HSE06 predicts that CdPbGeO5 (No. 15) has a calculated energy band gap of 2.3 eV.

r2SCAN predicts that Cr4GeSe8 (No. 166) has a magnetic moment per atom of 0.8 μB/atom.

r2SCAN+rVV10 gives Sc2CeCs2Se6 (No. 12) an energy spacing of the two uppermost valence bands of 0.01 eV.

r2SCAN predicts that Mo2TaHf (No. 123) has a real part of the dielectric function at 633 nm of -5.0 and an ε_2 at 633 nm of 12.

r2SCAN+rVV10 gives CsUV3O11 (P21/c) an electron DOS effective mass of 5.5 m_0, an effective density of states in the conduction band at room temperature of 3.3e+20 cm⁻³, an energy difference between the first and second conduction bands of 0.00 eV, an effective mass of a hole (m*_h) of 2.5 m_0, a m_h* (DOS) of 4.5 m_0 and a hole effective density of states (Nv) at room temperature of 2.4e+20 cm⁻³.

r2SCAN gives VCr2 (I4/mmm) a V 3d partial density of states at the Fermi level per eV per V atom of 0.82 and a Cr 3d partial density of states at the Fermi level per eV per Cr atom of 0.39.

r2SCAN predicts that NbO2F (niobium dioxyfluoride) (No. 46) has an energy spacing of the two uppermost valence bands of 0.01 eV.

r2SCAN gives the 193Ir nuclear gamma resonance (NGR) spectrum of KIrP2O8 (No. 12) an isomeric shift of iridium referred to Ir metal of -0.60 mm/s.

r2SCAN gives Ir5Mn3 (No. 65) a ρλ product along the least favorable axis of 11.7 ×10⁻¹⁶ Ω m² and a degree of spin polarization of the current of 16 %.

r2SCAN gives ordered Ba0.25Ca0.75Zn (No. 123) a reflectivity at 450 nm of 57 %, a reflectivity at 550 nm of 63 %, a reflectivity at 633 nm of 57 % and a reflectivity at 650 nm of 57 %.

r2SCAN+rVV10 predicts that C16H8F3NS3 (P-1) has a m*_h,a of 1.5 m_0 and a hole effective mass along c of 32 m_0.

r2SCAN+rVV10 gives AgAsSe (Pnma) an absorptance averaged over the solar spectrum in the opaque limit of 66 %, a luminous transmittance of a 10 nm thick film of 42 %, a hyperbolic bandwidth of 0.01 eV and a mean ε2 over 800–2500 nm (interband only, no Drude term) of 4.8.